crystal	symmetry	theory	result
ordered Mg₀.₂₅Zn₀.₇₅F₂	Cm	HSE06	calculated smallest direct band-gap energy Eg,dir 7.02 eV; bandgap calculated with spin–orbit coupling (SOC) 6.56 eV
Rb3Sn2(SO4)2Cl3	C2/m	HSE06	calculated smallest direct band-gap energy Eg,dir 4.29 eV; bandgap calculated with spin–orbit coupling (SOC) 3.86 eV; calculated smallest same-k valence-to-conduction gap with SOC 4.26 eV
RaBeCl4	Pnna	r²SCAN+rVV10	calculated smallest direct band-gap energy Eg,dir 6.16 eV; bandgap calculated with spin–orbit coupling (SOC) 6.17 eV
C₁₈H₁₆Cl₂	P1̄	HSE06	calculated smallest direct band-gap energy Eg,dir 4.16 eV; bandgap calculated with spin–orbit coupling (SOC) 4.05 eV
Ba₃ScB₉O₁₈	P6₃/m	HSE06	calculated smallest direct band-gap energy Eg,dir 7.49 eV; bandgap calculated with spin–orbit coupling (SOC) 7.31 eV
Ba2V3HP6O22	P-1	r²SCAN+U	calculated smallest direct band-gap energy Eg,dir 1.57 eV
BiScO3	R3c	GW (G0W0@r²SCAN)	calculated smallest direct band-gap energy Eg,dir 4.69 eV; quasi-particle pole strength at the valence band top 0.76; renormalisation factor Z at the conduction-band minimum 0.82; bandgap calculated with spin–orbit coupling (SOC) 4.11 eV; calculated smallest same-k valence-to-conduction gap with SOC 4.22 eV
AuI3	P-1	HSE06	calculated smallest direct band-gap energy Eg,dir 1.03 eV; bandgap calculated with spin–orbit coupling (SOC) 0.68 eV; calculated smallest same-k valence-to-conduction gap with SOC 1.00 eV